Cd4Zn2S3Se3 in No. 156
functional: PBE
direction-averaged hole mass m_h (harmonic mean): 0.306 m₀

CsRbZrCl6 in No. 216, uniaxially strained by +1.6% along [110], zero transverse strain
functional: PBE
total energy per atom referenced to zero strain: 0.137 meV per atom
uniaxial tensile stress (negative in compression): 0.220 GPa

TiTa2Nb2Ru5 in No. 123, pressurized to 7.5 GPa
functional: MS2
computed energy gap: 0.00 eV

cubic HfO2 in Fm-3m
functional: MS2
electron effective mass m*: 0.83 m₀

KCrSe2 in No. 166
functional: PET-OMat-S (machine-learned potential)
ΔE_f: -0.83 eV/atom

fcc copper
functional: r2SCAN
average DOS within approximately ±0.2 eV of the Fermi level: 0.284 states/eV per atom
⟨v_F⟩: 11.51 10⁵ m/s

NaRb3H4 in No. 47, ε_[010] = +1%, uniaxial
functional: PBE
electron effective mass m*: 0.49 m₀

CdAl2CSi in No. 156, pressurized to 3 GPa
functional: PBE
average DOS within approximately ±0.2 eV of the Fermi level: 0.344 states/eV per atom

Cu3CS in No. 38
functional: WC
average DOS within approximately ±0.2 eV of the Fermi level: 0.529 states/eV per atom

Sn2PbSi5 in Pm, +2.4% biaxial strain in the (001) plane
functional: GFN1-xTB (tight binding)
volume: 27.3 Å³ per atom

AlBN2 in No. 25, pressurized to 1.5 GPa
functional: r²SCAN+rVV10
lattice constant a: 2.745 Å
lattice parameter b: 6.073 Å
c: 4.986 Å
volumetric mass density: 2.630 g/cc
average nearest-neighbour interatomic distance: 1.531 Å
minimum distance from N to its nearest neighbors: 1.408 Å

rutile TiO2 in P42/mnm
functional: revPBE
remark: doubtful: it includes the strain energy of another functional's geometry
ΔE vs. anatase: 43.90 meV per atom

Pb2HfTiO6 in No. 99
functional: PBEsol
volume: 13.3 Å³ per atom

WReS2Te2 in No. 156
functional: optB88-vdW
total density of states (TDOS) at E_F: 0.635 states/eV per atom

IrRhCo2 in No. 166
functional: vdW-DF2
net magnetization: 1.18 μ_B/atom

wurtzite aluminum antimonide, +2.25% biaxial strain in (0001), no Poisson relaxation
functional: AM05
electron effective mass m*: 0.15 m₀
lab value: unstrained AlSb (zincblende, F-43m): electron mass = 0.39 m_e

BPO4 in P1
functional: PBEsol
volumetric mass density: 2.915 g/cc
average nearest-neighbour interatomic distance: 1.461 Å
lattice constant a: 4.458 Å
lattice parameter b: 4.523 Å
c: 10.20 Å
lab value: BPO4 (I-4): density = 2.81 g/cm³

ZnSnO3 in P2/c, -3% biaxial strain in the (001) plane
functional: PBE
total energy per atom referenced to zero strain: 16.76 meV per atom
avg. in-plane stress (+ = tension): -7.831 GPa

Mg3ZnO4 in No. 123
functional: LDA (VWN)
remark: doubtful: it includes the strain energy of another functional's geometry
ΔE relative to R-3m: -2.58 meV per atom

HfTi3Si4 in No. 11, P21/m-type order, 40% pairs of dissimilar atoms
functional: PET-MAD-S 1.6 (machine-learned potential)
volume: 15.4 Å³ per atom

NaNbSe2 in No. 194, ε_biax = -1.2% in the (0001) plane
functional: GW (G0W0 from PBEsol)
computed E_g^dir: 1.569 eV

InAlSbAs in No. 160
functional: PBEsol
volumetric mass density: 4.901 g/cc
average nearest-neighbour interatomic distance: 2.556 Å
lattice constant a: 4.337 Å
c: 21.12 Å
mean Sb-site bond distance (CN = 4): 2.699 Å

Ga4SeS3 in No. 6
functional: PBEsol
static k value: 11.7

gray selenium
functional: PBE+D3(BJ)
remark: doubtful: it relaxed to a cell whose proportions differ from the given one's by over 8%
Voigt–Reuss–Hill shear modulus: 19.42 GPa
E_Hill: 47.39 GPa
elastic constant C11: 36.84 GPa
elastic constant C12: 9.61 GPa
elastic constant C13: 27.29 GPa
lab value: shear modulus = 6.46 GPa (gray), Young's modulus = 24 GPa, C11 = 18.7 GPa (hexagonal, single crystal, 300 K), C12 = 7.1 GPa (hexagonal, single crystal, 300 K), C13 = 26.2 GPa (hexagonal, single crystal, 300 K)

CsKI2 in No. 166, pressurized to 2 GPa
functional: PET-OMAD-S (machine-learned potential)
Voigt–Reuss–Hill shear modulus: 5.76 GPa
E_Hill: 15.78 GPa
elastic constant C11: 27.49 GPa
elastic constant C12: 11.77 GPa
elastic constant C13: 20.01 GPa
elastic constant C33: 25.32 GPa

CuSbI4 in No. 10
functional: LDA
remark: without LO-TO splitting
highest optical phonon frequency at Γ: 167 1/cm

Pt4SiGe3 in No. 6, ε_biax = -1.2% in the (001) plane
functional: PBE
volume: 18.3 Å³ per atom

Hf2ZrVO8 in No. 65, -3.6% biaxial strain in (001), no Poisson relaxation
functional: r2SCAN
largest single-site spin moment (m_max): 0.973 μ_B
avg. in-plane stress (+ = tension): -21.39 GPa

RuCoNi2Al4 in No. 166
functional: WC
average DOS within approximately ±0.2 eV of the Fermi level: 0.513 states/eV per atom
spin polarization near the Fermi level: 10.42 %
largest single-site spin moment (m_max): 0.690 μ_B

EuRh2As2 in No. 139
functional: MACE-MPA-0 (machine-learned potential)
ΔE_f: -0.84 eV/atom

SrBi2O4, two-dimensional crystal, biaxially strained in plane by -0.75%
functional: PET-OMAD-S (machine-learned potential)
total energy per atom referenced to zero strain: 0.404 meV per atom
mean in-plane stress (σ_xx + σ_yy)/2 (negative in compression): -0.470 N/m

ZrAgSi2 in P4/nmm
functional: PBE
remark: doubtful: it includes the strain energy of another functional's geometry
ΔE_f: -0.36 eV/atom